DFT results

InP(110) + 8.2 N/nm² (adsorbed on the bare surface), simulation cell with a 1.47 nm² cross-section parallel to the surface by r2SCAN+rVV10 (remark: a rebuilt layer, which a real surface needn't reach; this coverage is unstable against its neighbours, or a lower structure was missed) -> mean N-In bond length (added N bonded to 2 In and 1 P, with at least one of those over 0.6 Å above it) 2.158 Å, mean N-P bond length (added N bonded to 2 In and 1 P, with at least one of those over 0.6 Å above it) 1.617 Å